Simulation summary

| Crystal | System | Method | Remark | net Si loading per cycle at T = 300 °C [atoms/nm²] | net Ti loading per cycle at T = 300 °C [atoms/nm²] | net Si loading per cycle at T = 400 °C [atoms/nm²] | net Ti loading per cycle at T = 400 °C [atoms/nm²] |
|---|---|---|---|---|---|---|---|
| thermal ALD of TiSi2 on Si-terminated C54-TiSi2(111) from Ti(C6H6)2, then SiH3Cl | doses: 10 Pa for 2 s then 100 Pa for 10 s, with 5 s purges | a mean-field microkinetic model on rev-vdW-DF2 (worse than guessing on published processes) | this model missed its lab check; the model has no sink for the precursor's carbon, so any that stays limits growth; saturation is unsure, as dense layers rebuild the surface; no growth of TiSi2, with solid SiC favoured; that may be false, as this functional puts deposition too far uphill | 0.00 | 0.00 | 0.00 | 0.00 |